- cubic AlAs [F-43m, No. 216], intrinsic SF on (111), under 2% compressive biaxial strain in the plane: PBEsol on r2SCAN geometries −eΔφ across the fault, going toward the cation face (φ = electrostatic potential) 0.033 eV
- gas-phase reaction SeH(NH2) → Se + NH3: PBE0-D3(BJ) (remark: not checked against measurements; the products need a change of spin) ΔH‡_298K for a single step 150.9 kJ mol⁻¹, single-step entropy of the transition state relative to the reactants at 298 K and 1 bar -1 J/(mol K)
- asymmetric 52.2° grain boundary (3 -4 0)/(2 -11 10) (Σ75) in CsCl-type RhAl: LAK + Landauer transport (remark: the same calculation in r2SCAN missed its lab check on pure metals' clean boundaries) RA product 5.91 fΩ m², average probability that an electron coming from the (3 -4 0) grain is reflected 70.6 %, average probability that an electron coming from the (2 -11 10) grain is reflected 70.4 %, area-normalised Landauer conductance, G/A 0.1194 ×10¹⁵ S/m²
- [Co(NH3)2(OH)(H2O)3]⁺(aq), octahedral, quartet: ωB97M-V/SMD//B3LYP-D4 with no outer waters intrinsic atomic orbital partial charge on cobalt 1.37 e, IAO fragment charge averaged over the NH3 ligands 0.11 e, OH ligand charge (IAO) -0.80 e, mean IAO fragment charge per aquo ligand 0.07 e, most positive H atomic charge (IAO) 0.427 e, net spin population (α − β) on Co 2.76
- orthorhombic NiSi [Pnma, No. 62], self-supporting film (orientation (010), thickness 0.5 nm), 3 atomic layers: PBEsol on rescaled r2SCAN geometries (remark: this method missed its lab check on elements' work functions) work function 4.70 eV
- HN(CH3)2* → N(CH3)2* + H* on Si-terminated tetragonal MoSi2(112) with 14.5 preadsorbed Si atoms/nm², 1.24 nm² cell: harmonic transition-state theory on optB88-vdW//rev-vdW-DF2 (remark: the same calculation in rev-vdW-DF2 missed its lab check on clean surfaces' barriers; the surface itself rearranges; the layer rearranges into a higher form than its reference, and a lower one may exist; the layer is metastable) log10 of the rate constant of the forward reaction in s⁻¹ at 200 °C 6.7, log10 of the rate constant of the forward reaction in s⁻¹ at 300 °C 7.8, log10 of the rate constant of the forward reaction in s⁻¹ at 400 °C 8.6
- Rh grown pseudomorphically on Ir(110), 2 monolayers: r2SCAN+rVV10 work function Φ 4.56 eV, closest film–substrate contact to Ir, first film layer 2.72 angstrom, Bader charge per atom in the first layer 0.05 e, size of the outermost atomic layer's Hirshfeld spin moment, per atom 0.75 μ_B, top-layer d-band center, εd − EF -1.83 eV
- bulk Ru [P63/mmc], etch reaction Ru(s) + 2 HCl(g) + CO(g) → RuCl2(CO)(g) + H2(g): RPBE//r2SCAN+rVV10 (remark: only r2SCAN+rVV10 has a lab check's verdict; another spin state is close in energy) overall reaction energy per atom removed 0.94 eV
- substitutional P on the N site at the 180° domain wall lying in the (21-30) plane of wurtzite AlN, an IDB* with a kink every 2½ cells, whose step moves those kinks, charge 0, one defect per 82 Å² of wall: LDA on r2SCAN+rVV10 geometries (remark: not checked against measurements; a deeper place may be missing) binding energy of the defect to the domain wall, positive for attraction 0.051 eV
- aqueous conversion of [NbO(C3H2O4)(OH)(H2O)2] (distorted octahedral, singlet, ligand bound by 2 carboxyl O) to [NbO(C3H3O4)(OH)2(H2O)2] (octahedral, singlet, ligand bound by 1 carboxyl O, protonated at carboxyl O), balanced by liquid water; ligand, in any protonation state: malonate: LC-ωPBE-D3(BJ)/SMD//B3LYP-D4 with no outer waters (remark: not checked against measurements) standard Gibbs energy change at 25 °C 5.0 kJ mol⁻¹
- low quartz (SiO2), carbon substitutional on oxygen, charge 0, spin 1, about C1 symmetry: r2SCAN on HSE06 geometries (remark: such values missed their lab check; not corrected for spin contamination) spin-spin contribution to the zero-field splitting D 24591 MHz, spin-spin ZFS parameter abs(ESS) 253 MHz
- orthorhombic Ni4Hf3Ge4 [Immm, No. 71], r2SCAN structure, axes a < b < c: r2SCAN with spin–orbit coupling + Boltzmann transport with a constant mean free path (remark: the same calculation in r2SCAN missed its lab check; so anisotropic that a polycrystal's value can lie far from the mean) low-field Hall coefficient R0 for H ∥ a at T = 295 K 7.12 ×10⁻¹⁰ m³/C, ordinary RH at 295 K (H ∥ b, low-field limit, negative if electron-like) -12.9 ×10⁻¹⁰ m³/C, ordinary weak-field Hall coefficient at 295 K with the field along the c axis (negative for electron-like carriers) 31.3 ×10⁻¹⁰ m³/C, ordinary RH at 295 K (low-field limit, directional average, negative if electron-like) 8.51 ×10⁻¹⁰ m³/C
- the gas-phase dissociative ionization e⁻ + SiPh(OMe)3 → SiPh(OMe)2 + OCH3⁺ (rearranged) + 2 e⁻: PBE0-D3(BJ)//ωB97X-D3(BJ) (remark: not checked against measurements) thermodynamic threshold (T = 0 K) 12.30 eV
- tetragonal Mo2N [I4_1/amd, No. 141], randomly distributed substitutional O on N sites, 3.1 per 100 lattice sites, or 9% of the N sites: LDA on PBEsol geometries (remark: the perfect host distorts too; even the perfect host changes shape in PBEsol, so it may not keep this structure) Fermi-level DOS per atom 0.60 states/(eV atom)
- interfacial Si dangling bond with two Si and one Ge neighbours at SiO2 on Si0.5Ge0.5(001) coherently strained to Si, 0.8 Å into the Si0.5Ge0.5 from interface 2, total charge 0, reaction: Si• + H2O → Si-OH + H: LC-ωPBE (remark: one path at one site in one model; the bonds that change differ from those named; the released atom ends up bonded, not free; an end point may not be fully relaxed; not checked against measurements) activation barrier in the forward direction 1.11 eV, Ea,rev 1.52 eV, ΔE = E_final − E_initial -0.42 eV
- beta-Si3N4, tantalum substitutional on silicon, charge 0, spin 1/2, about Cs symmetry, nucleus: N with 2 Si at 1.72 Å and 1 Ta at 2.01 Å, 2.01 Å from the atom with the most spin: DD-PBE0 on HSE06 geometries isotropic part of the nitrogen-14 hyperfine tensor -1.45 MHz, dipolar hyperfine coupling T of ¹⁴N (A∥ = A_iso + 2T) 2.13 MHz, quadrupolar coupling constant CQ for nitrogen-14 -1.66 MHz, Voronoi spin population of the atom 0.050 electrons
- pristine RuAl(110), surface Ru atom (bonded to 6 Al and 4 Ru, and to 2 C of the adsorbate; 0.2 Å above the adsorbate-free surface's top heavy atom) beside intact adsorbed NiCp2, coverage 1.00 per nm²: r2SCAN ΔSCF on r2SCAN+rVV10 geometries (remark: its lab check passed, but had no case like this; partly dissociated, with a bond stretched by over 18%; its calibration, in a metal, may not carry over) Fermi-referenced Ru 3d5/2 XPS binding energy calibrated to a single measured peak 278.94 eV
- layered hexagonal phase of AlN with a gadolinium cation fraction of 8.33%, constrained to stay flat, stress-free, one quasi-random Al44Gd4N48 cell: HSE06 on r2SCAN+rVV10 geometries (remark: not checked against measurements) ΔE relative to wurtzite 230.8 meV per formula unit
- monoclinic HfO2 [P2_1/c, No. 14], iridium substitutional on hafnium, net spin 1 μB at charge -4 and 0 μB at charge -5, in a metastable form at charge -4: HSE06 (remark: it has rearranged away from the named sites; one charge is never the lowest (negative U); the host also self-traps holes; such values missed their lab check) luminescence band width at 0 K for capture of a hole by the defect with charge -5 0.48 eV
- 4H-SiC (P63mc) with Bi on 2.08% of the Si sites (1.0×10²¹ cm⁻³), periodic array of neutral dopants, site beside 4 C (quasi-cubic), at the undoped r2SCAN lattice, site symmetry 3m, no spin-orbit coupling: TASK on r2SCAN geometries (remark: not checked against measurements; another form is close in energy, and other methods may prefer it) theoretical Δ(EC − EV) on doping for the host-like band edges -0.079 eV
- reaction W(C6H6)2* + O* → W(cyclo[CCHCHCHCHCH])(C6H6)* + OH* on W(110): RPBE//rev-vdW-DF2 (remark: this method puts whole depositions too far uphill) ΔE_rxn (species adsorbed separately) -2.47 eV
- gas-phase ion-pair formation e⁻ + Zr(NMe2)2(OH) → Zr(NMe2)2⁺ + OH⁻ + e⁻: B2GP-PLYP-D3(BJ)//ωB97X-D3(BJ) (remark: not checked against measurements) thermodynamic threshold (T = 0 K) 9.27 eV
- gas-phase dissociative electron attachment e⁻ + Sn(NEtMe)2 → Sn(NEtMe) + NEtMe⁻: PBE0-D3(BJ)//ωB97X-D3(BJ) (remark: not checked against measurements) thermodynamic threshold (T = 0 K) 1.92 eV
- layered hexagonal phase of AlN with a gadolinium cation fraction of 33.3%, constrained to stay flat, clamped to the wurtzite phase's (0001) plane at 0% biaxial strain, one quasi-random Al32Gd16N48 cell: LDA (remark: not checked against measurements) film energy relative to the wurtzite-type film 356.2 meV per formula unit